{"formula": "hydroxylated hexagonal La2O3(0001), with 10.0 OH per nm²", "case": "surface O atom (bonded to 5 La; 3.3 Å below the adsorbate-free surface's top heavy atom) beside the adsorbed product of the step O-AlCl2* + H2O → O-AlCl(OH)* + HCl (earlier: AlCl3 monomer binds at O-H and loses Cl as HCl), coverage 0.83 per nm²", "xc": "r2SCAN+rVV10", "remark": "one of several forms of this termination; the surface is metastable, as it has a lower form; the product may have lower forms", "O-La bond length (min) [angstrom]": 2.45, "longest O–La bond [angstrom]": 2.99}